First-principles data

| compound | space group | system | method | remark | result |
|---|---|---|---|---|---|
| amorphous InGaZnO4 bearing 6.9 OH groups per square nanometer | - | N atom (in C4H13N2OZr; bonded to 2 C and Zr, and to Ga of the surface) of the adsorbed product of the step O-Zr(NMe2)3* + H2O → O-Zr(NMe2)2(OH)* + HNMe2 (earlier: Zr(NMe2)4 binds at O-H and loses NMe2 as HNMe2), coverage 0.86 per nm² | PBEsol ΔSCF on r2SCAN+rVV10 geometries | not checked against measurements; one small patch, and a learned potential made the glass; the surface is metastable, as it has a lower form; the product may have lower forms | N 1s core-level shift relative to N bonded to 2 C and Zr in gas-phase Zr(NMe2)4 0.61 eV |
| monoclinic ZrO2 | P21/c, no. 14 | N_O–Ta_Zr complex, charge 0, on the O site with 4 Zr at 2.15 to 2.27 Å, atom: N with 1 Ta at 1.98 Å, 3 Zr at 2.18 to 2.29 Å and 1 O at 2.57 Å, part of the defect | HSE06 ΔSCF on r2SCAN geometries | such values missed their lab check | N 1s core-level shift with respect to N_O in the -1 charge state 0.56 eV |
| monoclinic HfO2(001) hydroxylated to 7.6 bridged OH groups/nm² | - | N atom (bonded to 3 H, and to Hf of the surface; donating an H bond to O) of intact adsorbed NH3, coverage 0.95 per nm² | r2SCAN ΔSCF on r2SCAN+rVV10 geometries | not checked against measurements | N 1s BE shift from N with 3 bonded H neighbors in NH3 vapor -0.26 eV; initial-state contribution to the nitrogen 1s chemical shift from nitrogen with 3 bonded hydrogen neighbours in NH3 vapour 1.66 eV; final-state relaxation contribution to the N 1s chemical shift from nitrogen bonded to 3 hydrogen atoms in the free NH3 molecule -1.92 eV |
| SiO2 on the polar faces of GaN | - | N atom (bonded to 1 Si at 1.68 Å and 3 Ga at 1.98 to 2.04 Å; bonded to the added Si; 1.5 Å into the GaN from the interface at the Ga face (0001) of GaN) at a Ga dangling bond (backed by three N) with Si in place of the Ga (charge +2; 1.3 Å into the GaN from the interface at the Ga face (0001) of GaN) in a stack | PBEsol ΔSCF on HSE06 geometries | atoms' shifts narrowly missed their lab check; one small model of the interface | N 1s BE shift vs. the same atom without the defect 1.86 eV; initial-state component of the N 1s CLS vs. the same atom in the defect-free cell 1.79 eV; final-state relaxation contribution to the N 1s BE shift vs. the same atom with no defect 0.07 eV |